Computed values

COOH adsorbed on Rh(111) precovered with 1.9 (EtCp) per nm², 1.57 nm² cell | r²SCAN+rVV10//rev-vdW-DF2 (remark: the same calculation in rev-vdW-DF2 missed its lab check on clean surfaces; the slab's lower magnetic state isn't used; the clean surface's cell may differ in width) | change in adsorption energy from the clean surface (positive if weaker): -0.03 eV